Calculated properties

MgDy2Ni2 (P4/mbm, #127) was studied in GGA-PBE, where its average volume per atom equals 20.0 Å³/atom.